Simulation summary

We ran r²SCAN+rVV10 on Ag3SI [R3] and found that its mass density is 6.97 g/cm3, its energy above the lowest-energy combination of other phases is 21 meV/atom and its cohesive energy is 2.96 eV atom⁻¹. Experimentally, Ag3SI (β, Pm-3m) has a density of 6.86 g/cm³ (single crystal, measured density).
When ZrTa7SeS [P4/nmm] is calculated with DFT-PBE, the mass density is 12.84 g/cm3, the energy above the lowest-energy combination of other phases is 49 meV/atom, the cohesive energy is 7.31 eV atom⁻¹ and the density of states at the Fermi level is 0.78 per eV per atom.